γ′-Ni3Al (Pm-3m), (111) surface, 8.1 Å film by DFT (PBEsol) => specific surface energy 2.20 J m⁻²
CeAsS (P4/nmm) by DFT (PBE) => electronic density of states near the Fermi level (within about 0.2 eV) 1.860 states/eV per atom, degree of spin polarisation around EF 82.78 %, max. atomic spin moment ms 0.587 μ_B
rock salt zirconium nitride, (001) face, 4.6 Å film by DFT (PBE) => WF 2.47 eV [experiment: ZrN (Fm-3m): work function = 3.9 eV]
AlGaInAs3 (Imm2), (100) face, 6.2 Å film by DFT (PBE) => conduction band minimum below the vacuum level 4.69 eV
SnZrTe4 (P2/m) by optB88-vdW (remark: doubtful: it includes the strain energy of another functional's geometry) => formation energy from the elements -0.43 eV/atom
BiAg3Se3 (R3c) by PET-OMAD-S+D3(BJ) (machine-learned potential) => shear modulus (VRH average) 7.54 GPa, Hill Young's modulus EH 21.36 GPa, C11 51.98 GPa, C12 49.94 GPa, C13 31.94 GPa, C33 56.64 GPa
WMoTe4 (Pm), sheet, 2 layers by DFT (PBE) => WF 4.40 eV
rhombohedral aluminum fluoride, neutral aluminum vacancy defect (Vac_Al), 32-atom cell, F-rich by SevenNet-l3i5+D3(BJ) (machine-learned potential) => energy of formation 3.18 eV
Sn2S3Se (P3m1), P substituting for Se (site 2 of 2), 16.7% P by r2SCAN+D3(BJ) => cell length a 3.684 Å, lattice parameter c 24.19 Å, average distance from the dopant site to its 3 nearest neighbors 2.610 Å, atomic volume change ΔΩ/Ω0 -0.413 %
Al2NiCo (Cmcm), (001) face, 6.1 Å film by DFT (PBE) => electronic density of states near the Fermi level (within about 0.2 eV) 0.576 states/eV per atom, max. atomic spin moment ms 0.000 μ_B
IrCoGeSi (P21) by optB86b-vdW => electronic density of states near the Fermi level (within about 0.2 eV) 0.347 states/eV per atom
ZnBi (Pbca), (001) surface, 4.2 Å film by DFT (PBE) => specific surface energy 0.22 J m⁻²
SnSi5C6 (P3m1) by SevenNet-l3i5+D3(BJ) (machine-learned potential) => shear modulus (VRH average) 113.6 GPa, Hill Young's modulus EH 289.6 GPa, C11 383.9 GPa, C12 166.8 GPa, C13 99.69 GPa, C33 433.1 GPa
AlAu (P21/m) by DFT (PBEsol) => electronic density of states near the Fermi level (within about 0.4 eV) 0.261 states/eV per atom
InGa3Sb4 (Amm2), neutral Sb vacancy (next to 4 Ga), 32-atom cell, from the pure elements by r2SCAN+D3(BJ)-ATM => energy of formation 3.53 eV
trigonal Te (P3121), (10-11) surface, 11.6 Å film by DFT (PBEsol) => vertical distance between the film's topmost and bottommost nuclei 12.12 Å